At the ωB97X-D3(BJ) level, gaseous BH2(NiPr2)⁺ (doublet, cation of: (diisopropylamino)borane) shows a B-H distance (center to ligand) of 1.192 Å, a B-N distance of 1.472 Å, a H-B-H angle of 124 degrees and a H-B-N angle of 118 degrees.